DFT-PBEsol run on CuRu2NbTa2, thin (110)-oriented layer, approximately 8 Å thick, with Ir on the outermost Ru sites finished: WF = 4.34 eV